Mo (molybdenum) (Im-3m), I bound to a monovacancy, I next to 14 Mo | PBEsol on rescaled r2SCAN geometries (remark: not checked against measurements; the small cell strains the interstitial, raising its energy) | vacancy trapping energy of interstitial iodine neglecting zero-point energy (positive when trapping is favorable): 10.51 eV | E_b(I–vacancy) for interstitial I (positive = bound, incl. r²SCAN ZPE): 10.53 eV